{"formula": "ordered LiCl0.75Br0.25", "sg": "C2/m", "case": "-1.5% biaxial strain in the (001) plane", "xc": "HSE06@PBE", "calculated Eg (direct) [eV]": 6.890}